{"formula": "ScGe2SbS5", "case": "2D slab", "xc": "SCAN", "harmonic mean of the directional hole effective masses [m_e]": 0.543}